Calculated properties

Calculations on Cs4Au6S5 (P31m) with r2SCAN+rVV10 yield an E_form of -0.74 eV per atom.
Calculations on ordered Hg₀.₅Zn₀.₅S (Cm) with r2SCAN+SOC yield a VB spin splitting of 7 meV, a spin-splitting parameter α of the valence band of 0.23 eV Å and an energy separation of the spin-split conduction bands of 0.00 meV.
With r2SCAN meta-GGA, we obtain for the Mössbauer signal from 155Gd nuclei in Ca₂GdRuO₆ (calcium gadolinium ruthenium oxide) (Pc) a δ(Gd) relative to the SmPd₃ source of 0.53 mm/s, a Mössbauer quadrupole coupling of gadolinium of -8.07 mm/s, a Gd-site Vzz of -18.3 ×10²¹ V/m² and an asymmetry parameter of the electric field gradient at Gd of 0.80.
With r2SCAN meta-GGA, we obtain for BaPtAuZn₂ intermetallic (I4mm) a real permittivity ε′ at 633 nm of -11 and an imaginary permittivity ε″ at 633 nm of 15.